DFT results

* strontium fluorotitanate (space group Fm-3m): r2SCAN (remark: doubtful) electron effective mass m* 5.63 m_0
* As4BeGe2Mg (space group I-42m): HSE06 electron effective mass m* 0.13 m_0